We ran r²SCAN+rVV10 on Y2ZnSb [Amm2] and found that its formation energy is -0.85 eV per atom.
We ran r²SCAN+U on CoV2O6·4H2O [C2/c] and found that its formation energy is -1.53 eV per atom.
When the copper chromium telluride Cu3Cr4Te8 [Imm2] is calculated with DFT (r2SCAN), the formation energy is -0.36 eV per atom.
We ran r²SCAN+rVV10 on C12H16CoN2O8 [Imm2] and found that its formation energy is -0.53 eV per atom.
We ran r²SCAN+rVV10 on the thallium neptunium chloride Tl3NpCl6 [P21/c] and found that its formation energy is -1.70 eV per atom.
When the strontium indium aluminum selenide Sr2InAlSe5 [Cmc21] is calculated with r²SCAN+rVV10, the formation energy is -1.55 eV per atom.
We ran DFT (r2SCAN) on the calcium gallium germanide Ca3Ga9Ge2 [Immm] and found that its formation energy is -0.34 eV per atom.
We ran r²SCAN+U on the zinc iron aluminum oxide Zn3Fe2Al4O12 [C2/m] and found that its formation energy is -2.54 eV per atom.
We ran DFT (r2SCAN) on BaZn2 intermetallic [Imma] and found that its formation energy is -0.20 eV per atom.
We ran DFT (r2SCAN) on RhIr intermetallic [C2/m] and found that its formation energy is -0.03 eV per atom.
When Co2NiPd6 intermetallic [C2/m] is calculated with DFT (r2SCAN), the formation energy is 0.01 eV per atom.
We ran r²SCAN+rVV10 on NbF5 (niobium pentafluoride) [C2/m] and found that its formation energy is -3.36 eV per atom. Measurements on NbF5 (C2/m) find a formation enthalpy of -1813.8 kJ/mol (298 K).
We ran DFT (r2SCAN) on Ca2NiPt4Ga3 intermetallic [P-4m2] and found that its formation energy is -0.84 eV per atom.
When C6H8IN3O2 [P-1] is calculated with r²SCAN+rVV10, the formation energy is -0.09 eV per atom.
When the thallium manganese protactinium telluride Tl3Mn2PaTe6 [C2/m] is calculated with r²SCAN+rVV10, the formation energy is -0.61 eV per atom.
We ran DFT (r2SCAN) on the bismuth indium niobium oxide Bi2InNbO7 [Imma] and found that its formation energy is -1.92 eV per atom.
We ran DFT (r2SCAN) on TaV14W [Cmmm] and found that its formation energy is 0.00 eV per atom.
When Ca5AuPb4 intermetallic [P4/mmm] is calculated with DFT (r2SCAN), the formation energy is -0.70 eV per atom.
We ran r²SCAN+rVV10 on MgAl2TeSe3 [P1] and found that its formation energy is -1.02 eV per atom.
When TaNb15 intermetallic [Cmmm] is calculated with DFT (r2SCAN), the formation energy is 0.00 eV per atom.
We ran r²SCAN+rVV10 on LiLaBi2 intermetallic [P4/nmm] and found that its formation energy is -0.90 eV per atom.
When CsNaNpF6 [P-31c] is calculated with r²SCAN+U, the formation energy is -3.54 eV per atom.
We ran DFT (r2SCAN) on AgAu5Bi intermetallic [P4/mmm] and found that its formation energy is 0.03 eV per atom.
When Ca3Cu2Au4 [C2/m] is calculated with DFT (r2SCAN), the formation energy is -0.59 eV per atom.